We ran HSE06 (partly with r2SCAN force constants) + T-matrix and Boltzmann transport on Wᵢ in Si (charge state q = 0) (remark: the same calculation in r2SCAN missed its lab check; rough, as it's largely extrapolated to long waves; from a small supercell, whose images affect the defect strongly) and found that its κL at 300 K with 1 × 10²¹ defects/cm³ is 14.5 W/(m K).